PBE0-D3(BJ)//ωB97X-D3(BJ) gives the reactant complex of the gas-phase reaction HfCpCl3 + Si(OH)(OSiH3)3 → Hf(OSi(OSiH3)3)CpCl2 + HCl (singlet; second reactant: a molecular model of a lone silanol; surface modeled: silica) (remark: not checked against measurements) a ΔH(298 K) relative to separated reactants of -58.1 kJ mol⁻¹. DD-PBE0 gives Cl-doped amorphous In-Zn-O (one Cl_O, In:Zn = 1:1) (mean over sites) (remark: a learned potential made the glass; not checked against measurements; some sites trap no further electrons; some of its traps are shallow in r2SCAN, and may ionise in a larger cell) a transition level ε(+1/-1) measured down from the CBM of -0.75 eV. PBEsol ΔSCF on HSE06 geometries gives an N atom (bonded to 3 Si at 1.75 to 1.78 Å; 3.4 Å from the defect's centre; 2.1 Å into the amorphous SiO2 from the interface) at a Si dangling bond (backed by three Si, a centre of the Pb family) (charge 0; spin moment 1 μB; 1.0 Å into the Si from the interface) in a stack of nitrided SiO$_{2}$ film on the Si(001) substrate (remark: atoms' shifts narrowly missed their lab check; one small model of the interface; the mean of any spin-split line) a N 1s core-electron binding energy (CEBE) from the Si VBM, anchored to one measured line of 398.24 eV. DD-PBE0 on HSE06 geometries gives N on O's site next to interstitial H in bixbyite In2O3 (space group Ia-3) (charge +1, spin 1/2, about C1 symmetry, nucleus: In with 5 O at 2.09 to 2.20 Å and 1 N at 2.55 Å, 2.55 Å from the atom with the most spin) (remark: this charge is never the stable one) a NQCC of ¹¹⁵In of -105 MHz and a Voronoi spin population of the atom of 0.013 electrons. optB88-vdW//rev-vdW-DF2 gives the reaction Ru(Me-amd)2* → Ru(Me-amd)* + Me-amd* on Ru/Si-terminated CsCl-type RuSi(110) (Me-amd: N,N'-dimethylacetamidinate) (remark: this method puts whole depositions too far uphill) a ΔE$_{r}$ (each adsorbed species calculated separately) of 0.71 eV. RPBE//rev-vdW-DF2 predicts that the reaction Ir(MeCp)(cod)(g) + 28 H2O(g) → Ir(s) + 14 CO2(g) + 75/2 H2(g) (cod: 1,5-cyclooctadiene) (remark: this method missed its lab check, putting depositions too far uphill) has an electronic energy change of the reaction, ΔE of 11.41 eV, a reaction free energy at 200 °C with each gas at 1 bar of -6.94 eV, a reaction free energy at 300 °C with each gas at 1 bar of -9.38 eV and a reaction free energy at 400 °C with each gas at 1 bar of -11.92 eV. LAK on r²SCAN geometries predicts that an O atom (bonded to 1 In and 2 Ga; 3.38 Å from the defect) at interstitial H (charge +1; as a hydroxyl; nearest metals In at 2.6 Å, Ga at 2.6 Å, In at 2.8 Å, In at 3.1 Å and In at 3.1 Å) in amorphous In-Ga-Zn oxide (In:Ga:Zn = 3:2:1) (remark: such values missed their lab check; a learned potential made the glass; includes a lasting rearrangement of the glass) has a ¹⁷O quadrupole coupling constant (C_Q) of 5.67 MHz. r²SCAN with semicore states gives a Ga atom (bonded to 4 O at 1.83 to 1.91 Å) in amorphous In-Ga oxide (In:Ga = 1:1) (defect-free, quenched sample 1) (remark: such values missed their lab check; a learned potential made the glass) a C_Q(⁷¹Ga) of 38.1 MHz. DD-PBE0 on HSE06 geometries gives In on Si's site in 4H-SiC (space group P63mc) (4H polytype, charge 0, spin 1/2, on the hexagonal site of Si, about C1 symmetry, nucleus: C with 3 Si at 1.85 to 1.86 Å and 1 In at 2.18 Å, with the most spin) an isotropic ¹³C hyperfine coupling constant of 22.6 MHz, an axial component b of the carbon-13 hyperfine tensor (A∥ = a + 2b) of 26.5 MHz and a Voronoi spin population of the atom of 0.270 electrons. HSE06 on r²SCAN geometries gives interstitial nitrogen atom at a 30° Shockley partial dislocation in Si (space group No. 227) (Burgers vector 1/6⟨112⟩, line along ⟨110⟩, glide plane (111), core structure: glide set, with its core atoms paired along the line, one defect per 15.4 Å of line) (remark: the same calculation in r2SCAN missed its lab check) a binding energy to the dislocation in charge state 0 (positive = attractive) of 1.21 eV, a binding energy to the dislocation in charge state +1 (positive = attractive) of 1.22 eV and a binding energy to the dislocation in charge state -1 (positive = attractive) of 1.39 eV. r²SCAN with HSE06 band edges gives the Hf$_{\mathrm{Ga}}$ defect in ZnInGaO$_{4}$ (space group No. 160) (with the pure elements as reservoirs) (remark: not checked against measurements) a defect formation enthalpy with the Fermi energy at midgap of -4.88 eV and a thermodynamically stable charge state at E$_{F}$ = E$_{VBM}$ + E$_{g}$/2 of 1 e. ωB97M-V//ωB97X-D3(BJ) gives gaseous AlCl(PH3) (name: chloro(phosphine)aluminium) a cation relaxation energy (E$_{relaxed}$ − E$_{neutral}$ geometry) of -0.78 eV.